[PBEsol+DMFT] ordered FeGa0.25Al0.75 (Pmmm): largest lasting moment of a d shell in the paramagnet = 0.733 μB, largest instantaneous moment of a d shell = 1.797 μB
[HSE06] platinum silicide (PtSi) (I4/mcm), (110) slab, 11.6 Å thin film: density of states within about 0.2 eV of the Fermi level = 0.198 states/eV per atom
[HSE06] intermetallic WRh3 (I4/mmm), (100) slab, 7.6 Å thin film: computed band gap = 0.00 eV
[PBEsol] beryllium iron ruthenium silicide (Be4FeRu3Si4) (Imm2) (remark: doubtful: it relaxed to a cell whose proportions differ from the given one's by over 8%): density of states within about 0.4 eV of the Fermi level = 0.131 states/eV per atom, energy of mixing from BeRuSi and BeFeSi in the I4mm structure = 17.48 meV/atom
[r²SCAN] Ba2HfMoO6 (Fm-3m), neutral Hf vacancy, 40-atom cell: mean outward shift of the defect site's first shell of neighbours = 0.199 Å, largest shift of a host atom = 0.199 Å
[PBEsol] WZ AlAs: onset of strong absorption (10 per μm) = 2.792 eV, reflectance at 589 nm = 33.77 %, refractive index at 589 nm = 3.772, extinction coefficient at 589 nm = 0.094, refractive index at 193 nm = 1.113, extinction coefficient at 193 nm = 2.544 [measured: AlAs (sphalerite, F-43m): refractive index = 3.2 (at 540 nm)]
[PET-OMat-S (machine-learned potential)] gallium carbide (Ga13C2) (R-3m): volume = 20.5 Å³ per atom
[rVV10] URh2Ge2 (P4/nmm), (100) surface, 4.1 Å film (remark: not the ground state): net moment = 0.36 μB per atom